Calculated properties

monoclinic PbSi2N4 (P21/m, No. 11) by GFN1-xTB (tight binding) → hole effective mass (harmonic mean over directions) 1.350 m_e, Voigt–Reuss–Hill shear modulus 44.14 GPa, VRH Young's modulus 116.0 GPa, Poisson's ratio ν_H in the Hill approximation 0.314, aggregate compressional wave velocity V_P 5.433 km/s
tetragonal LiLaV2O7 (I-4m2, No. 119) by r2SCAN → crystal density 4.630 g/cm3, mean distance to the closest neighbouring atom 1.906 Å, unit-cell parameter a 3.670 Å, c-axis lattice parameter 19.16 Å, average of the 5 shortest interatomic distances from the V site 1.826 Å
tetragonal Sr2TiN2Br2 (I4/mmm, No. 139), uniaxial strain ε = +0.8% along [001] by PBE → strain energy 0.030 meV/atom, uniaxial normal stress (compression negative) 0.053 GPa
cubic MnFe (Pm-3m, No. 221) by BLYP → net magnetization 1.64 μB/atom
orthorhombic GeSi3O8 (Cmmm, No. 65) by PET-MAD-S 1.6 (machine-learned potential) → mean atomic volume 8.2 Å^3/atom
orthorhombic Ba2CoSe2O6Cl2 (Pnnm, No. 58), [010] axis strained by -1.5%, remaining dimensions unchanged by PBEsol → maximum local spin moment 2.537 Bohr magnetons, strain energy 0.981 meV/atom, uniaxial normal stress (compression negative) -0.970 GPa
monoclinic Ni4Zn3Si3 (Pm, No. 6) by SevenNet-0 (machine-learned potential) → lowest optical phonon frequency at Γ (imaginary shown as negative) 65.30 cm⁻¹
AuCu3-type YTl3 (Pm-3m, No. 221) by MACE-MPA-0 (machine-learned potential) → aggregate compressional wave velocity V_P 2.687 km/s, transverse elastic wave velocity in the polycrystal 1.424 km/s, Debye characteristic temperature from elastic data 157.4 K
cubic Mo6PtAl (Pm-3, No. 200) by RPBE (remark: doubtful: it includes the strain energy of another functional's geometry) → heat of formation -0.18 eV atom⁻¹
Ag2CuIn (Pmm2) by PET-MAD-S 1.6 (machine-learned potential) → compression modulus 92 GPa
BaSn3O4, sheet, on the lattice of PbSn3O4 by r²SCAN+D3(BJ) (remark: doubtful) → ionization energy 5.81 eV
monoclinic Y2TaAsO8 (Cm, No. 8), -2% (100) biaxial strain by r2SCAN (remark: doubtful) → hole effective mass (harmonic mean over directions) 3.584 m_e
KLiBi2O6 (R32), at 9 GPa by PET-OMAD-S (machine-learned potential) → mean atomic volume 12.5 Å^3/atom
Li2Co3NbO8 (R-3m) by PBE → calculated band gap 0.84 eV
Ga3AlP4 (Amm2), -1.5% biaxial strain in the (001) plane by PBE0@PBE → calculated band gap 2.75 eV
B6P (R-3m) by PBEsol (remark: without LO-TO splitting) → highest Γ-point phonon frequency 1057 cm⁻¹
orthorhombic Cu3ZnF8 (Cmmm, No. 65) by PBEsol → net magnetization 0.25 μB/atom
TaNbO5 (P21/m), -1.5% biaxial strain in the (001) plane by PBE → first-shell Nb bond distance (max.) 2.329 Å, (001) out-of-plane strain 1.054 %
monoclinic GeSiS2Se2 (C2, No. 5), [001] axis strained by +1%, remaining dimensions unchanged by PET-OMat-S (machine-learned potential) (remark: doubtful: it relaxed to a cell whose proportions differ from the given one's by over 8%) → strain energy 0.298 meV/atom, uniaxial normal stress (compression negative) 0.370 GPa
AgAuSn8 (C222), on the lattice of NiAuSn8 by LAK → electronic density of states near the Fermi level (within about 0.2 eV) 0.383 states/eV per atom
trigonal MoGeC2 (P3m1, No. 156) by PET-OMAD-S (machine-learned potential) → lowest optical phonon frequency at Γ (imaginary shown as negative) 51.18 cm⁻¹
rhombohedral Na2TaNbO6 (R3, No. 146), +0.75% (0001) biaxial strain by PBE → mean atomic volume 13.5 Å^3/atom
Ru2FeNi (C2/m), +2.4% biaxial strain in the (001) plane, other dimensions held by PBEsol → mean distance to the closest neighbouring atom 2.588 Å, shortest Fe–X distance (X in the first shell) 2.591 Å, first-shell Fe bond distance (max.) 2.654 Å
Sr2MgWO6 (I4/m), +2% biaxial strain in the (001) plane by PBE → strain energy 6.633 meV/atom, average of the two in-plane principal stresses (tension taken as positive) 4.032 GPa
HfNb3O8 (R-3m) by PBEsol → heat of formation -2.68 eV atom⁻¹
trigonal Al3PAsSb (P3m1, No. 156) by r2SCAN → single-crystal elastic constant C33 147.3 GPa, single-crystal elastic constant C44 36.20 GPa, Poisson's ratio ν_H in the Hill approximation 0.255, empirical Vickers hardness estimate 6.269 GPa, aggregate compressional wave velocity V_P 5.973 km/s, transverse elastic wave velocity in the polycrystal 3.424 km/s
A-type Y2O3 (P-3m1, No. 164) by WC → calculated band gap 4.14 eV; vs expt.: Y2O3 (cubic, Ia-3): band gap 5.6 eV
γ-InSe (R3m) by optB88-vdW → mean atomic volume 30.8 Å^3/atom
cubic RuNi2Cd (Fm-3m, No. 225) by vdW-DF → electronic density of states near the Fermi level (within about 0.2 eV) 1.434 states/eV per atom, avg. Fermi velocity v_F 1.709 10⁵ m/s, spin polarisation near the Fermi level -59.69 %, maximum local spin moment 1.416 Bohr magnetons
orthorhombic Ti3Mo3Al4 (Amm2, No. 38), shear strain of +2.25% between the [001] and [100] directions by PBEsol → electronic density of states near the Fermi level (within about 0.2 eV) 0.434 states/eV per atom, strain energy 3.039 meV/atom, shearing stress (τ) 2.806 GPa
hexagonal MoReSe4 (P-6m2, No. 187) by r2SCAN (remark: doubtful: it includes the strain energy of another functional's geometry) → heat of formation -0.42 eV atom⁻¹
cubic Al3GaN4 (Pm-3m, No. 221), external pressure of 16 GPa by PBEsol → mean atomic volume 8.1 Å^3/atom